a-InGaZnO₄, H atom (neighbours Ga at 1.63 Å (which has 3 O), Zn at 1.77 Å (3 O); nearest O at 2.70 and 2.71 Å) at an O vacancy holding one H (charge 0; as H on metal; the missing O was bonded to 2 Ga and 1 Zn; nearest metals Zn at 1.8 Å, Ga at 1.9 Å, Ga at 1.9 Å, Zn at 3.2 Å and In at 3.3 Å) | HSE06 on r2SCAN geometries (remark: not checked against measurements; a learned potential made the glass; it may ionize in a larger cell; this form is never the stable one in HSE06) | isotropic ¹H hyperfine coupling: 89 MHz | principal ¹H hyperfine value (smallest in size): 84.0 MHz | principal ¹H hyperfine value (middle in size): 87.0 MHz | principal ¹H hyperfine value (largest in size): 95.0 MHz